First-principles data

- Tl3BSe3 (P21/m), interstitial Tl, in the growth that favours it most: r²SCAN+rVV10 with HSE06 band edges defect formation energy E^f for a mid-gap Fermi level 1.42 eV